Calculated properties

We ran hybrid DFT (HSE06) on Zn$_{3}$Y$_{6}$Al$_{2}$In (Immm, no. 71) and found that its computed band gap is 0.0 eV.